First-principles data

Task: estimate the DFT (r2SCAN) result for In3GaP3Sb [#160] (at the lattice parameters of In3GaAs3Sb).
Answer: mean distance to the closest neighbouring atom 2.579 Å and mean P-site bond distance (CN = 4) 2.619 Å

Task: estimate the DFT-PBEsol result for W2CoIr3 [#166] (at the lattice parameters of Nb2CoIr3).
Answer: mean distance to the closest neighbouring atom 2.578 Å and mean W-site bond distance (CN = 16) 2.973 Å

Task: estimate the DFT (r2SCAN) result for TiMo [#139] (at the lattice parameters of TiNb).
Answer: mean distance to the closest neighbouring atom 2.791 Å and mean Mo-site bond distance (CN = 8) 2.806 Å

Q: What does DFT (r2SCAN) give for Ni2MoWGe4Si4 [#21] (at the lattice parameters of Ti2MoWGe4Si4) (remark: doubtful: the cells may differ in a second way, such as a distortion that only some of them made, so their differences needn't come from the stated change)?
A: The mean distance to the closest neighbouring atom is 2.459 Å and the mean Ni-site bond distance (CN = 14) is 2.885 Å.